Calculated properties

We ran r²SCAN+rVV10 on a surface O atom (bonded to Hf, and to Ge of the adsorbate; 0.6 Å above the adsorbate-free surface's top heavy atom) beside reacted GeH4 (split into GeH3 (on O) and H (on Hf)) on clean monoclinic HfO₂(001) surface (surface concentration Γ = 0.95 nm⁻²) (remark: the surface is metastable, as it has a lower form; other products may be lower) and found that its interatomic distance between bonded O and Hf atoms is 1.93 angstrom and its distance from surface O to the bonded Ge atom of the adsorbate is 1.76 angstrom.